Calculated properties

SrLaPd4As4 [Cmmm] | PET-OMAD-S (machine-learned potential) | bulk elastic modulus: 97 GPa